First-principles data

Q: What does PET-OMat-S (machine-learned potential) give for CuAu-ordered Ga2SbAs [P-4m2, no. 115]?
A: The energy of mixing from GaAs and GaSb in the F-43m structure is 26.77 meV/atom.